an adsorbed Cu 3-mer on clean rutile-type TiO2(110) (no reaction with the surface) was studied in rev-vdW-DF2 (remark: the same calculation in r2SCAN+rVV10 missed its lab check; depends on the slab's thickness), where its energy of the heaped or upright form less the flat-lying form equals -0.10 eV. a 2-atom Ru cluster on bare TaC(100) (unreacted with the surface) was studied in r²SCAN+rVV10 (remark: this method missed its lab check), where its energy of the heaped or upright form less the flat-lying form equals 3.44 eV.